At the HSE06 level, AlGa$_2$P$_2$Sb (space group Cm) (-2% biaxial strain in the (100) plane) shows a calculated lowest direct bandgap of 1.179 eV.